Computed values

r2SCAN+U predicts that BaV6O11 (space group Cmcm) has a r.m.s. amplitude of vibration of oxygen parallel to the a axis at 298 K of 0.076 Å, a root-mean-square displacement of oxygen atoms along b at 298 K of 0.077 Å and an rms displacement of O along c at 298 K of 0.072 Å.
r²SCAN gives indium orthoniobate (space group Pnc2) a r.m.s. amplitude of vibration of indium parallel to the a axis at 298 K of 0.062 Å, a root-mean-square displacement of indium atoms along b at 298 K of 0.067 Å, an rms displacement of In along c at 298 K of 0.068 Å, a r.m.s. amplitude of vibration of niobium parallel to the a axis at 298 K of 0.058 Å, a root-mean-square displacement of niobium atoms along b at 298 K of 0.059 Å and an rms displacement of Nb along c at 298 K of 0.063 Å.
r²SCAN predicts that w-boron nitride has an rms displacement of B along c at 298 K of 0.048 Å, a root-mean-square displacement of boron perpendicular to the c axis at 298 K of 0.048 Å, an rms displacement of N along c at 298 K of 0.043 Å and a root-mean-square displacement of nitrogen perpendicular to the c axis at 298 K of 0.044 Å.
r²SCAN predicts that Cu7Ag (space group I4/mmm) has an rms displacement of Cu along c at 298 K of 0.086 Å, a root-mean-square displacement of copper perpendicular to the c axis at 298 K of 0.085 Å, an rms displacement of Ag along c at 298 K of 0.080 Å and a root-mean-square displacement of silver perpendicular to the c axis at 298 K of 0.079 Å.
r²SCAN predicts that CaMg2Al2N4 (space group Cm) has a r.m.s. amplitude of vibration of aluminum parallel to the a axis at 298 K of 0.061 Å, a root-mean-square displacement of aluminum atoms along b at 298 K of 0.061 Å, an rms displacement of Al along c at 298 K of 0.059 Å, a r.m.s. amplitude of vibration of nitrogen parallel to the a axis at 298 K of 0.074 Å, a root-mean-square displacement of nitrogen atoms along b at 298 K of 0.066 Å and an rms displacement of N along c at 298 K of 0.069 Å.
r²SCAN predicts that Mg2Te3O8 (space group C2/c) has a r.m.s. amplitude of vibration of magnesium parallel to the a axis at 298 K of 0.091 Å, a root-mean-square displacement of magnesium atoms along b at 298 K of 0.085 Å, an rms displacement of Mg along c at 298 K of 0.085 Å, a r.m.s. amplitude of vibration of tellurium parallel to the a axis at 298 K of 0.084 Å, a root-mean-square displacement of tellurium atoms along b at 298 K of 0.084 Å and an rms displacement of Te along c at 298 K of 0.081 Å.
r²SCAN gives BaNd2PtO5 (space group P4/mbm) an rms displacement of Ba along c at 298 K of 0.102 Å, a root-mean-square displacement of barium perpendicular to the c axis at 298 K of 0.093 Å, an rms displacement of Nd along c at 298 K of 0.071 Å, a root-mean-square displacement of neodymium perpendicular to the c axis at 298 K of 0.063 Å, an rms displacement of Pt along c at 298 K of 0.053 Å and a root-mean-square displacement of platinum perpendicular to the c axis at 298 K of 0.063 Å.
r2SCAN+U predicts that FeB2O4 (space group P-1) has a r.m.s. amplitude of vibration of oxygen parallel to the a axis at 298 K of 0.062 Å, a root-mean-square displacement of oxygen atoms along b at 298 K of 0.067 Å and an rms displacement of O along c at 298 K of 0.067 Å.
r²SCAN gives Sc5Pd4Si6 (space group Immm) a r.m.s. amplitude of vibration of scandium parallel to the a axis at 298 K of 0.078 Å, a root-mean-square displacement of scandium atoms along b at 298 K of 0.075 Å, an rms displacement of Sc along c at 298 K of 0.072 Å, a r.m.s. amplitude of vibration of palladium parallel to the a axis at 298 K of 0.069 Å, a root-mean-square displacement of palladium atoms along b at 298 K of 0.068 Å and an rms displacement of Pd along c at 298 K of 0.076 Å.
r²SCAN gives La3(BO3)S3 (space group P-1) a r.m.s. amplitude of vibration of lanthanum parallel to the a axis at 298 K of 0.079 Å, a root-mean-square displacement of lanthanum atoms along b at 298 K of 0.081 Å, an rms displacement of La along c at 298 K of 0.082 Å, a r.m.s. amplitude of vibration of boron parallel to the a axis at 298 K of 0.084 Å, a root-mean-square displacement of boron atoms along b at 298 K of 0.082 Å and an rms displacement of B along c at 298 K of 0.086 Å.
r2SCAN+rVV10 predicts that Hg2GeO4 (space group Fddd) has a r.m.s. amplitude of vibration of oxygen parallel to the a axis at 298 K of 0.130 Å, a root-mean-square displacement of oxygen atoms along b at 298 K of 0.121 Å and an rms displacement of O along c at 298 K of 0.101 Å.
r²SCAN gives CaGaB3O7 (space group Cmme) a r.m.s. amplitude of vibration of calcium parallel to the a axis at 298 K of 0.093 Å, a root-mean-square displacement of calcium atoms along b at 298 K of 0.091 Å, an rms displacement of Ca along c at 298 K of 0.090 Å, a r.m.s. amplitude of vibration of gallium parallel to the a axis at 298 K of 0.069 Å, a root-mean-square displacement of gallium atoms along b at 298 K of 0.053 Å and an rms displacement of Ga along c at 298 K of 0.050 Å.
r²SCAN predicts that La4N2S3 (space group Pnnm) has a r.m.s. amplitude of vibration of sulfur parallel to the a axis at 298 K of 0.125 Å, a root-mean-square displacement of sulfur atoms along b at 298 K of 0.096 Å and an rms displacement of S along c at 298 K of 0.087 Å.
r²SCAN predicts that BaGa2O3S (space group Imm2) has a r.m.s. amplitude of vibration of barium parallel to the a axis at 298 K of 0.097 Å, a root-mean-square displacement of barium atoms along b at 298 K of 0.109 Å, an rms displacement of Ba along c at 298 K of 0.095 Å, a r.m.s. amplitude of vibration of gallium parallel to the a axis at 298 K of 0.085 Å, a root-mean-square displacement of gallium atoms along b at 298 K of 0.089 Å and an rms displacement of Ga along c at 298 K of 0.079 Å.
r²SCAN gives CuAl2Cr3Se8 (space group R3m) an rms displacement of Cu along c at 298 K of 0.105 Å, a root-mean-square displacement of copper perpendicular to the c axis at 298 K of 0.105 Å, an rms displacement of Al along c at 298 K of 0.085 Å, a root-mean-square displacement of aluminum perpendicular to the c axis at 298 K of 0.091 Å, an rms displacement of Cr along c at 298 K of 0.079 Å and a root-mean-square displacement of chromium perpendicular to the c axis at 298 K of 0.079 Å.
r²SCAN predicts that CoSbS3 (space group Pnma) has a r.m.s. amplitude of vibration of cobalt parallel to the a axis at 298 K of 0.078 Å, a root-mean-square displacement of cobalt atoms along b at 298 K of 0.068 Å, an rms displacement of Co along c at 298 K of 0.080 Å, a r.m.s. amplitude of vibration of antimony parallel to the a axis at 298 K of 0.110 Å, a root-mean-square displacement of antimony atoms along b at 298 K of 0.089 Å and an rms displacement of Sb along c at 298 K of 0.152 Å.